| Formula | Symmetry | Functional | Net magnetic moment [μB/atom] |
|---|---|---|---|
| KAuCd4As2 | R-3m, rhombohedral | PBE | 0.00 |